Simulation summary

| Formula | Space group | System | Method | Remark | Result |
|---|---|---|---|---|---|
| Y₂C₃N₆ | C2/m, no. 12 | -3% (001) biaxial strain | GGA-PBEsol | - | lowest Γ-point phonon frequency excluding acoustic modes (imaginary reported as negative) 115.5 cm⁻¹ |
| Al₂GaN₃ | P4/nmm, no. 129 | -1.2% (110) biaxial strain | r²SCAN | - | lowest Γ-point phonon frequency excluding acoustic modes (imaginary reported as negative) 150.7 cm⁻¹; isotropic average of the lattice thermal conductivity tensor at 300 K 24.96 W m⁻¹ K⁻¹; lattice contribution to the thermal conductivity normal to the c axis at 300 K 28.08 W m⁻¹ K⁻¹; phonon thermal conductivity along the c-axis at 300 K 18.73 W m⁻¹ K⁻¹; directionally averaged lattice thermal conductivity at 300 K without isotope scattering 25.12 W m⁻¹ K⁻¹ |
| VCs₂I₃F | Immm, no. 71 | uniaxial [010] strain of +3%, laterally clamped | r²SCAN | - | lowest Γ-point phonon frequency excluding acoustic modes (imaginary reported as negative) -38.27 cm⁻¹ |
| Ga₆InP₇ | R3m, no. 160 | - | HSE | - | lowest Γ-point phonon frequency excluding acoustic modes (imaginary reported as negative) 42.55 cm⁻¹ |
| Ti₃BC₃ | P4/mmm, no. 123 | - | GGA-PBEsol | - | lowest Γ-point phonon frequency excluding acoustic modes (imaginary reported as negative) 190.5 cm⁻¹; basal-plane resistivity due to electron-phonon scattering at 300 K 29.46 μΩ·cm; c-axis electron-phonon resistivity at 300 K 76.22 μΩ·cm; EPC constant λ 0.679; electron mean free path at 300 K 5.767 nm |
| TiNH | F-43m | - | r²SCAN | doubtful: the cell's symmetry or starting geometry may have kept it from a lower structure | lowest Γ-point phonon frequency excluding acoustic modes (imaginary reported as negative) -69.42 cm⁻¹ |
| Ga₂In₂AsSb₃ | Pmm2, no. 25 | +2% (100) biaxial strain | SevenNet-0 (machine-learned potential) | - | lowest Γ-point phonon frequency excluding acoustic modes (imaginary reported as negative) 39.33 cm⁻¹ |
| Pt₂S₂SeTe | Pm, no. 6 | +1.5% shear, axes [010] and [100] | rVV10 | - | lowest Γ-point phonon frequency excluding acoustic modes (imaginary reported as negative) 92.53 cm⁻¹ |